DFT results

At the r²SCAN+rVV10 level, a surface Cu atom (bonded to 9 Cu, and to Cl and Hf of the adsorbate; 0.1 Å above the adsorbate-free surface's top heavy atom; one of 3 alike) beside intact adsorbed HfCl4 on uncovered (111) face of copper (surface concentration Γ = 1.14 nm⁻²) shows a shortest Cu–Cu bond of 2.52 Å, a maximum bond distance r_max(Cu–Cu) of 2.58 Å, a substrate–adsorbate bond distance d(Cu–Cl) of 2.43 Å and a substrate–adsorbate bond distance d(Cu–Hf) of 3.19 Å.